First-principles data

| Compound | Symmetry | Case | Method | Remark | Vacuum work function [eV] | experiment |
|---|---|---|---|---|---|---|
| InBiO₂(101̄0) | No. 194 | 8.7 Å thick film | HSE06 | doubtful: the k-mesh, or the interpolation on it, may be too coarse | 4.21 | - |
| CoNi2Ga3 | P4/mmm | (101) surface, 10.7 Å film | HSE06 | - | 4.24 | - |
| Fe₂Pd₈Al(100) | No. 12 | 13.2 Å thick film | r2SCAN | - | 4.33 | - |
| orthogersdorffite (nickel arsenic sulfide) | - | (010) surface, 11.2 Å thick film | r²SCAN+rVV10 | doubtful: a label or description may not fit the structure that was computed | 5.04 | - |
| Pd8As2P | C2/m | (100) surface, 13.5 Å film | r2SCAN | - | 4.73 | - |
| rock-salt ZrN | Fm-3m | (110) surface, 9.7 Å film | r²SCAN+SOC | - | 2.59 | ZrN (Fm-3m): work function = 3.9 eV |
| CaCu9Cd2 | P4/mbm | (100) surface, 8.3 Å film | r²SCAN+SOC | - | 4.42 | - |
| Ir₂Zn₂B(100) | No. 127 | 11.3 Å thick film | r2SCAN | - | 4.34 | - |
| Nb₂RuSi₂(100) | No. 127 | 9.1 Å thick film | HISS | doubtful: the k-mesh, or the interpolation on it, may be too coarse | 4.62 | - |
| O'3-NaNiO2 | C2/m | (100) surface, 7.5 Å film | PBEsol | - | 5.28 | - |
| Au₂Cu₃In(101̄0) | No. 189 | 17.0 Å thick film | HSE06 | - | 4.70 | - |
| Co₂AgAl(112̄0) | No. 187 | 5.3 Å thick film | HISS | - | 4.01 | - |
| SrLa5In6 | Immm | (100) surface, 8.3 Å film | r2SCAN | - | 3.36 | - |
| NbRh(001) | No. 11 | 9.7 Å thick film | r2SCAN | - | 4.06 | - |
| Hf₄GeC₂Bi(112̄0) | No. 187 | 5.0 Å thick film | r2SCAN | - | 3.69 | - |
| Ta₅VMo₄(101) | No. 123 | 9.4 Å thick film | r²SCAN+SOC | - | 3.82 | - |
| Y2Cu2Ga | C2/c | (010) surface, 8.1 Å film | PBEsol | - | 3.44 | - |
| V4AgGaC2 | P-6m2 | (11-20) surface, 4.3 Å film | HSE12 | - | 3.88 | - |
| TiTaWAl | - | (110) film, about 12 Å thick, with Ag for the outermost Al | HSE06 | - | 4.72 | - |
| YbZnPb(101̄0) | No. 186 | 8.1 Å thick film | GAM | - | 3.89 | - |
| ZrSeTe | - | neutral Te-site vacancy (V_Te) in a sheet, simulation box of 36 atoms | HSE06 | - | 4.73 | - |
| Pd₈AuIn₂(001) | No. 12 | 18.1 Å thick film | r2SCAN | - | 4.47 | - |
| CoNi₃(112̄0) | No. 166 | 6.1 Å thick film | r2SCAN | - | 4.38 | - |
| ScMnGe(101̄0) | No. 189 | 22.6 Å thick film | r2SCAN | doubtful | 3.24 | - |